With rev-vdW-DF2, we obtain for the elementary step CH3CH2C* + * → CH3CHC* + H* on Co(0001) a carbon-hydrogen distance in the activated complex (bond being broken) of 1.56 Å, a magnitude of the imaginary vibrational wavenumber at the saddle point, slab kept rigid of 880 cm⁻¹, a q_ads(TS), net Bader charge of -0.54 e and a ZPE difference between transition state and initial state of -0.15 eV.
Calculations on the reaction Rh(acac)* + O* → Rh(CH3C(O)CHC(CH2)O)* + OH* on Rh(211) (acac: acetylacetonate) with rev-vdW-DF2 yield a carbon-hydrogen distance in the activated complex (bond being broken) of 1.38 Å, a length of the forming H-O bond in the transition state of 1.42 Å, a magnitude of the imaginary vibrational wavenumber at the saddle point, slab kept rigid of 1549 cm⁻¹, a q_ads(TS), net Bader charge of -1.01 e and a ZPE difference between transition state and initial state of -0.17 eV.
Calculations on the surface reaction CH2NH* → CHNH* + H* on the Si-terminated PtSi(011) surface (axes b < a < c) with rev-vdW-DF2 yield a carbon-hydrogen distance in the activated complex (bond being broken) of 1.55 Å, a magnitude of the imaginary vibrational wavenumber at the saddle point, slab kept rigid of 906 cm⁻¹, a q_ads(TS), net Bader charge of -1.02 e and a ZPE difference between transition state and initial state of -0.13 eV.
With rev-vdW-DF2, we obtain for the reaction CH3N(CH2)CCHN(CH2)CH2* → CH3N(CH)CCHN(CH2)CH2* + H* on Ni-terminated δ-Ni2Si(100) (axes b < a < c) a carbon-hydrogen distance in the activated complex (bond being broken) of 1.77 Å, a magnitude of the imaginary vibrational wavenumber at the saddle point, slab kept rigid of 585 cm⁻¹, a q_ads(TS), net Bader charge of -0.67 e and a ZPE difference between transition state and initial state of -0.14 eV.